Simulation summary

| crystal | system | theory | remark | result |
|---|---|---|---|---|
| amorphous indium-gallium oxide (1:5 In:Ga) | Ga atom (bonded to 4 O and 1 H; to 4 O without the defect; 1.94 Å from the defect) at an O vacancy with one H 4.1 Å away (charge +1; as H on metal; the missing O was bonded to 3 Ga; the metals nearest to the vacant site are Ga at 2.2 Å, Ga at 2.6 Å, Ga at 2.9 Å, Ga at 3.1 Å and Ga at 3.1 Å) | LAK on r2SCAN geometries | such values missed their lab check; a learned potential made the glass | NQCC C_Q for Ga-71 -20.8 MHz |
| amorphous gallium-zinc oxide (2:1 Ga:Zn) | Ga atom (bonded to 5 O; 3.51 Å from the defect) at an O vacancy (charge +2; the missing O was bonded to 3 Ga; nearest metals Ga at 2.0 Å, Ga at 2.5 Å, Ga at 3.1 Å, Ga at 3.5 Å and Ga at 3.5 Å) | LAK on r2SCAN geometries | such values missed their lab check; a learned potential made the glass | NQCC C_Q for Ga-71 21.5 MHz |
| amorphous indium-gallium oxide (1:2 In:Ga) | Ga atom (bonded to 5 O; 3.56 Å from the defect) at an O vacancy (charge 0; the missing O was bonded to 1 In and 2 Ga; nearest metals Ga at 1.5 Å, In at 1.9 Å, Ga at 2.4 Å, In at 3.2 Å and Ga at 3.6 Å) | HSE06 on r2SCAN geometries | such values missed their lab check; a learned potential made the glass | NQCC C_Q for Ga-71 -12.6 MHz |
| amorphous phase of In-Ga-Zn-O with 1:4:1 cation stoichiometry | Ga atom (bonded to 4 O; 3.60 Å from the defect) at an O vacancy holding one H (charge -1; as H on metal; the missing O was bonded to 2 Ga and 1 Zn; nearest metals Ga at 1.3 Å, Ga at 1.7 Å, Zn at 2.1 Å, Ga at 3.0 Å and Ga at 3.5 Å) | r2SCAN | such values missed their lab check; a learned potential made the glass; metals trap two of the electrons, and in HSE06 such forms are almost never as stable as charge +1 | NQCC C_Q for Ga-71 20.0 MHz; ηQ 0.89 |